{"formula": "amorphous InGaZnO4 (cooled at 270 K/ps)", "case": "O atom (bonded to 3 Ga and 1 Zn; to 3 Ga without the defect; 3.77 Å from the defect) at an O vacancy (charge +2; the missing O was bonded to 1 In, 2 Ga and 1 Zn; nearest metals Ga at 2.1 Å, In at 2.2 Å, Ga at 2.3 Å, Zn at 2.4 Å and Ga at 3.6 Å)", "xc": "r2SCAN", "remark": "such values missed their lab check; a learned potential made the glass", "quadrupole coupling C_Q of ¹⁷O [MHz]": -4.20, "field-gradient asymmetry η": 0.88}